Calculated properties

Calculations on the aqueous conversion of [Ce(C3H2O4)2(OH)(H2O)2]²⁻ (distorted pentagonal bipyramidal, doublet, ligand bound by 4 carboxyl O) to [Ce(C3H2O4)2(OH)(H2O)]²⁻ (octahedral, doublet, ligand bound by 4 carboxyl O) (balanced by liquid water; ligand, in any protonation state: malonate) with ωB97M-V/SMD//B3LYP-D4 with no outer waters (remark: not checked against measurements) yield a standard Gibbs energy change (ΔG°, 25 °C) of -0.3 kJ/mol. With ωB97M-V/SMD//B3LYP-D4 with 12 explicit outer waters and a learned potential's vibrations, we obtain for the aqueous conversion of [Ce(C2O4)2(OH)(H2O)4]²⁻ (capped square antiprismatic, doublet, ligand bound by 4 carboxyl O) to [Ce(C2O4)2(OH)(H2O)]²⁻ (trigonal prismatic, doublet, ligand bound by 4 carboxyl O) (balanced by liquid water; ligand, in any protonation state: oxalate) (remark: not checked against measurements; unsure by about 10 kJ/mol) a standard Gibbs energy change (ΔG°, 25 °C) of 45.0 kJ/mol.